{"formula": "Ge-substituted 4H-SiC (P63mc, 2.08% of C atoms replaced, dopant density 1.0×10²¹ cm⁻³)", "case": "periodic array of neutral dopants, site beside 4 Si (quasi-cubic), at the undoped r2SCAN lattice, site symmetry 3m", "xc": "r2SCAN", "remark": "not checked against measurements; another form is close in energy, and other methods may prefer it", "eigenstrain along the c axis [%]": 0.575, "strain ⊥ c expected on cell optimisation [%]": 0.555, "relative change in lattice parameter per unit dopant concentration [Å³]": 5.57, "calculated band gap change due to dopant-induced lattice strain alone [eV]": 0.000}
{"formula": "SnO2 (P42/mnm) with Br on 2.08% of the O sites (1.1×10²¹ cm⁻³)", "case": "periodic array of neutral dopants, at the undoped r2SCAN lattice, site symmetry m", "xc": "r2SCAN", "remark": "not checked against measurements; another form is close in energy, and other methods may prefer it", "eigenstrain along the c axis [%]": 0.667, "strain ⊥ c expected on cell optimisation [%]": 0.985, "relative change in lattice parameter per unit dopant concentration [Å³]": 7.64, "calculated band gap change due to dopant-induced lattice strain alone [eV]": -0.297}
{"formula": "Te-substituted 4H-SiC (P63mc, 2.78% of C atoms replaced, dopant density 1.3×10²¹ cm⁻³)", "case": "periodic array of neutral dopants, site beside 4 Si (hexagonal), at the undoped r2SCAN lattice, site symmetry m", "xc": "r2SCAN", "remark": "not checked against measurements; another form is close in energy, and other methods may prefer it", "eigenstrain along the c axis [%]": 1.001, "strain ⊥ c expected on cell optimisation [%]": 0.971, "relative change in lattice parameter per unit dopant concentration [Å³]": 7.30, "calculated band gap change due to dopant-induced lattice strain alone [eV]": 0.000}
{"formula": "B-substituted 4H-SiC (P63mc, 2.78% of Si atoms replaced, dopant density 1.3×10²¹ cm⁻³)", "case": "periodic array of neutral dopants, site beside 4 C (hexagonal), at the undoped r2SCAN lattice, site symmetry 3m", "xc": "r2SCAN", "remark": "not checked against measurements; another form is close in energy, and other methods may prefer it", "eigenstrain along the c axis [%]": -0.229, "strain ⊥ c expected on cell optimisation [%]": -0.305, "relative change in lattice parameter per unit dopant concentration [Å³]": -2.08, "calculated band gap change due to dopant-induced lattice strain alone [eV]": -0.004}
{"formula": "4H-SiC (P63mc) doped with 7.6×10²⁰ cm⁻³ Sb (1.56% of the C sublattice)", "case": "periodic array of neutral dopants, site beside 4 Si (hexagonal), at the undoped r2SCAN lattice, site symmetry 3m", "xc": "r2SCAN", "remark": "not checked against measurements; another form is close in energy, and other methods may prefer it", "eigenstrain along the c axis [%]": 0.596, "strain ⊥ c expected on cell optimisation [%]": 0.575, "relative change in lattice parameter per unit dopant concentration [Å³]": 7.70, "calculated band gap change due to dopant-induced lattice strain alone [eV]": 0.000}
{"formula": "In-substituted 4H-SiC (P63mc, 2.08% of Si atoms replaced, dopant density 1.0×10²¹ cm⁻³)", "case": "periodic array of neutral dopants, site beside 4 C (hexagonal), at the undoped r2SCAN lattice, site symmetry 3m", "xc": "r2SCAN", "remark": "not checked against measurements; another form is close in energy, and other methods may prefer it", "eigenstrain along the c axis [%]": 0.394, "strain ⊥ c expected on cell optimisation [%]": 0.332, "relative change in lattice parameter per unit dopant concentration [Å³]": 3.50, "calculated band gap change due to dopant-induced lattice strain alone [eV]": -0.002}
{"formula": "P-substituted 4H-SiC (P63mc, 2.08% of C atoms replaced, dopant density 1.0×10²¹ cm⁻³)", "case": "periodic array of neutral dopants, site beside 4 Si (hexagonal), at the undoped r2SCAN lattice, site symmetry 3m", "xc": "r2SCAN", "remark": "not checked against measurements; another form is close in energy, and other methods may prefer it", "eigenstrain along the c axis [%]": 0.440, "strain ⊥ c expected on cell optimisation [%]": 0.405, "relative change in lattice parameter per unit dopant concentration [Å³]": 4.13, "calculated band gap change due to dopant-induced lattice strain alone [eV]": -0.001}
{"formula": "4H-SiC (P63mc) with Al on 6.25% of the Si sites (3.0×10²¹ cm⁻³)", "case": "periodic array of neutral dopants, site beside 4 C (hexagonal), at the undoped r2SCAN lattice, site symmetry 3m", "xc": "r2SCAN", "remark": "not checked against measurements; another form is close in energy, and other methods may prefer it", "eigenstrain along the c axis [%]": 0.496, "strain ⊥ c expected on cell optimisation [%]": 0.271, "relative change in lattice parameter per unit dopant concentration [Å³]": 1.14, "calculated band gap change due to dopant-induced lattice strain alone [eV]": -0.011}
{"formula": "4H-SiC (P63mc) with Ga on 1.56% of the Si sites (7.6×10²⁰ cm⁻³)", "case": "periodic array of neutral dopants, site beside 4 C (hexagonal), at the undoped r2SCAN lattice, site symmetry 3m", "xc": "r2SCAN", "remark": "not checked against measurements; another form is close in energy, and other methods may prefer it", "eigenstrain along the c axis [%]": 0.153, "strain ⊥ c expected on cell optimisation [%]": 0.085, "relative change in lattice parameter per unit dopant concentration [Å³]": 1.42, "calculated band gap change due to dopant-induced lattice strain alone [eV]": -0.003}
{"formula": "SnO2 (P42/mnm) with S on 2.08% of the O sites (1.1×10²¹ cm⁻³)", "case": "periodic array of neutral dopants, at the undoped r2SCAN lattice, site symmetry m", "xc": "r2SCAN", "remark": "not checked against measurements; another form is close in energy, and other methods may prefer it", "eigenstrain along the c axis [%]": 0.344, "strain ⊥ c expected on cell optimisation [%]": 0.571, "relative change in lattice parameter per unit dopant concentration [Å³]": 4.31, "calculated band gap change due to dopant-induced lattice strain alone [eV]": -0.166}